Calculated properties

## Pt$_{3}$Ag$_{5}$ (C2/m, #12)
DFT-r2SCAN results
interband part of Im ε(ω) at a photon energy of 3 eV: 8.4
interband part of Im ε(ω) at a photon energy of 5 eV: 4.7

## Mn$_{6}$FeRu (Cmmm, #65)
DFT-r2SCAN results
interband part of Im ε(ω) at a photon energy of 0.5 eV: 36
interband part of Im ε(ω) at a photon energy of 0.75 eV: 39
interband part of Im ε(ω) at a photon energy of 1 eV: 42
interband part of Im ε(ω) at a photon energy of 1.25 eV: 39
interband part of Im ε(ω) at a photon energy of 1.5 eV: 31
interband part of Im ε(ω) at a photon energy of 2 eV: 28

## Sc2Co2Si2C (C2/m)
DFT-r2SCAN results
interband part of Im ε(ω) at a photon energy of 0.5 eV: 56
interband part of Im ε(ω) at a photon energy of 0.75 eV: 46
interband part of Im ε(ω) at a photon energy of 1 eV: 32
interband part of Im ε(ω) at a photon energy of 1.25 eV: 23
interband part of Im ε(ω) at a photon energy of 1.5 eV: 17
interband part of Im ε(ω) at a photon energy of 2 eV: 15

## SrSn2Se4 (Cmcm)
r2SCAN+rVV10 results
interband part of Im ε(ω) at a photon energy of 3 eV: 11
interband part of Im ε(ω) at a photon energy of 5 eV: 11

## Pd3CuGe2 (Ibam)
DFT-r2SCAN results
interband part of Im ε(ω) at a photon energy of 0.5 eV: 49
interband part of Im ε(ω) at a photon energy of 0.75 eV: 43
interband part of Im ε(ω) at a photon energy of 1 eV: 29
interband part of Im ε(ω) at a photon energy of 1.25 eV: 23
interband part of Im ε(ω) at a photon energy of 1.5 eV: 22
interband part of Im ε(ω) at a photon energy of 2 eV: 16

## Ca2PdZn16 (R3m)
DFT-r2SCAN results
interband part of Im ε(ω) at a photon energy of 0.5 eV: 153
interband part of Im ε(ω) at a photon energy of 0.75 eV: 81
interband part of Im ε(ω) at a photon energy of 1 eV: 55
interband part of Im ε(ω) at a photon energy of 1.25 eV: 35
interband part of Im ε(ω) at a photon energy of 1.5 eV: 28
interband part of Im ε(ω) at a photon energy of 2 eV: 20

## Ba$_{3}$Mg (P4/mmm, #123)
DFT-r2SCAN results
interband part of Im ε(ω) at a photon energy of 3 eV: 5.5
interband part of Im ε(ω) at a photon energy of 5 eV: 1.7

## La$_{2}$ScPd$_{4}$Sn$_{3}$ (P$\bar{4}$m2, #115)
DFT-r2SCAN results
interband part of Im ε(ω) at a photon energy of 3 eV: 9.5
interband part of Im ε(ω) at a photon energy of 5 eV: 7.0